RPBE//rev-vdW-DF2 gives Al(CH3)I2* on Al-terminated Al3Ti(110) (remark: the same calculation in rev-vdW-DF2 missed its lab check on binding energies; some starts fell apart, so it may be short-lived) a harmonic free energy of adsorption at 10 Pa (200 °C) of 0.32 eV, a harmonic free energy of adsorption at 10 Pa (300 °C) of 0.59 eV and a harmonic free energy of adsorption at 10 Pa (400 °C) of 0.86 eV.
rev-vdW-DF2 gives Mo(111) with one top-layer Mo atom replaced by Ru a height of Ru above the clean surface's top atoms of -0.05 Å, a displacement of Ru from the lattice site of 0.05 Å, a distance from Ru to the nearest Mo of 2.42 Å, a Bader charge of Ru of -0.65 e and a largest displacement of a host atom of 0.02 Å.
PBE0-D3(BJ)/SMD//B3LYP-D4 predicts that the aqueous reaction Si(OH)3-NHSi(OH)3 + F⁻ (Si–N cleavage, SiN_x cluster model) (with 3 extra explicit water molecules and 1 M etchant, via an associative route) (remark: this method missed its lab check; the change with temperature is unreliable; ωB97M-V's Si-N barriers are far below those from measured etch rates) has a log10 of the Eyring rate per bond in s⁻¹ (80 °C, 1 mol/L of etchant) of 4.1.
harmonic transition-state theory on optB88-vdW//rev-vdW-DF2 gives CH3CHCHCH2(ads) → CH2CHCHCH2(ads) + H(ads) on the Rh(211) surface (remark: the same calculation in rev-vdW-DF2 missed its lab check on barriers) a log10 of the forward rate constant in s⁻¹ (200 °C) of 10.1, a log10 of the forward rate constant in s⁻¹ (300 °C) of 10.5, a log10 of the forward rate constant in s⁻¹ (400 °C) of 10.8 and a log10 of the backward rate constant in s⁻¹ (300 °C, per site at unit coverages) of 7.3.
r2SCAN meta-GGA gives a Zn atom (bonded to 4 O; 3.70 Å from the defect) at an O vacancy holding one H (charge -1; as H on metal; the missing O was bonded to 1 In, 1 Ga and 2 Zn; nearest metals In at 1.9 Å, Ga at 1.9 Å, Zn at 2.4 Å, Zn at 2.4 Å and Zn at 3.4 Å) in amorphous oxide with a metal composition of In:Ga:Zn = 2:1:3 (remark: such values missed their lab check; a learned potential made the glass; it may ionize in a larger cell; metals trap two of the electrons, and in HSE06 such forms are almost never as stable as charge +1) a quadrupole coupling C_Q of ⁶⁷Zn of -20.8 MHz and a field-gradient asymmetry η of 0.71.
r2SCAN meta-GGA predicts that an O atom (bonded to 2 In and 1 Ga; 2.64 Å from the defect) at an O vacancy holding two H (charge +2; as one H on metal and a hydroxyl; the missing O was bonded to 2 In and 1 Ga; nearest metals Ga at 1.8 Å, In at 2.2 Å, In at 2.4 Å, Ga at 3.4 Å and Zn at 3.5 Å) in amorphous In-Ga-Zn oxide (In:Ga:Zn = 3:1:2) (remark: such values missed their lab check; a learned potential made the glass; the sign means little, as η is near 1) has a quadrupole coupling C_Q of ¹⁷O of -5.13 MHz and a field-gradient asymmetry η of 1.
ωB97M-V/C-PCM//B3LYP-D4 gives the aqueous cleavage of the Si-O bond of SiF3-OSiH3 (a cluster model of SiO2) by water (helped by H2SO4) (3 further explicit waters, etchant at 1 mol/L, its parts already together, associative path) (remark: this method missed its lab check) a Gibbs energy of the reactant complex relative to the separated reactants (25 °C) of 28.6 kJ/mol, a Gibbs energy of the first transition state relative to the separated reactants (Si-O forms, 25 °C) of 53.7 kJ/mol, a Gibbs energy of the first intermediate relative to the separated reactants (adduct, 25 °C) of 38.6 kJ/mol, a Gibbs energy of the second intermediate relative to the separated reactants (adduct, 25 °C) of 50.9 kJ/mol, a Gibbs energy of the third transition state relative to the separated reactants (H transfer, 25 °C) of 54.8 kJ/mol and a Gibbs energy of the third intermediate relative to the separated reactants (adduct, 25 °C) of 39.5 kJ/mol.
ωB97X-D3(BJ) gives the gas-phase TS for protolytic formation of Rh(NH2NH)Cl2 from RhCl3 and N2H4 with release of HCl (via the spin-singlet route) a H-Cl distance (forming bond) of 1.46 Å and a H-Cl Mayer bond order (forming bond) of 0.66.
DFT (PBEsol) gives the band of the antisymmetric C-H stretch of CH3 bonded to C (12 modes per cell) at the reacting site after the step O-H* + Mo(NtBu)2(NMe2)2 → O-Mo(NtBu)2(NMe2)* + HNMe2 on α-cristobalite SiO2(101) with 4.9 single silanols per nm² (1.6 nm² cell) (remark: not checked against measurements; the product may have lower forms; rough, from few k-points) an infrared intensity (per cell, summed over both in-plane directions) of 160 km/mol.
one-shot HSE06 on r²SCAN+rVV10 orbitals and geometries gives a substrate-free Hf0.5Zr0.5O2 film with a thickness of 8 cation layers, cut parallel to the (011) plane of the polar Pca21 crystal (polar axis along c, alternating Hf and Zr planes, 1 H2O adsorbed per 37 Å² surface cell on each side) (remark: not checked against measurements; it may have no barrier to the lower form; sensitive to the arrangement of H; only metastable; the k-mesh can miss a band edge) an electron affinity (from the bulk band edge, polarization's positive face) of 0.90 eV and an electron affinity (from the bulk band edge, polarization's negative face) of 2.91 eV.
PBEsol on r²SCAN geometries predicts that vacancy-mediated W diffusion in moly disilicide (I4/mmm) (Mo-site substitutional–vacancy pair, vacancy also on the Mo site) (remark: the same calculation in r2SCAN missed its lab check; may not be converged with the cell's size; a structure wasn't relaxed in its final electronic state) has an activation energy of diffusion at a fixed vacancy concentration of 6.61 eV.
rev-vdW-DF2 predicts that Hf(HN(CH3)2)(N(CH3)2)(NH) adsorbed on Hf/N-terminated HfN(100) (remark: the program warned about an electronic state) has a net Bader charge on the adsorbate of -0.52 e, a work function change on adsorption (one adsorbate per 1.03 nm²) of -0.78 eV and a highest harmonic wavenumber of the adsorbate of 3403 cm-1.
scalar-relativistic r²SCAN gives an isolated pair of neutral Be and Tl atoms (lowest electronic state found, classical scattering by the repulsive part of the potential, by centre-of-mass energy) (remark: not checked against measurements) a momentum-transfer cross section (at 100 eV) of 2.68 Å², a momentum-transfer cross section (at 300 eV) of 1.50 Å², a momentum-transfer cross section (at 1000 eV) of 0.685 Å² and a momentum-transfer cross section (at 3000 eV) of 0.299 Å².
optB88-vdW//rev-vdW-DF2 gives C2H2 adsorbed on Si-terminated TiSi(210) (axes b < c < a) (remark: the same calculation in rev-vdW-DF2 missed its lab check on binding energies) a harmonic free energy of adsorption at 10 Pa (200 °C) of -1.18 eV, a harmonic free energy of adsorption at 10 Pa (300 °C) of -0.92 eV and a harmonic free energy of adsorption at 10 Pa (400 °C) of -0.66 eV.
optB88-vdW//rev-vdW-DF2 predicts that the reaction O2* → 2 O* on Sc/Si-terminated ScSi(010) (axes c < a < b) (remark: the same calculation in rev-vdW-DF2 missed its lab check; the program warned about an electronic state; it probably has a faster way to split) has an activation barrier from the adsorbed reactant of 0.28 eV and an energy of the transition state relative to the gas-phase reactant of -3.90 eV.
TASK gives interstitial H near the interface of ZrO2/SiO2 on Si(001) (1.0 Å into the Si from interface 1, the upper (001) face of Si against SiO2, bonded to 2 Si at charge +1, bonded to 1 Zr at charge -1) (remark: one site in one model; one charge is only metastable; a lower state of another sort isn't counted; its depth differs with its charge; the same calculation in HSE06 missed its lab check) a transition level above valence band of Si (0/-1) of -1.47 eV.